Computed values

r2SCAN gives monoclinic Ce1 Fe1 Sb2 [#12] a mean Bader charge (Ce) of 1.46 e, a mean Bader charge (Fe) of 0.23 e and a mean Bader charge (Sb) of -0.85 e.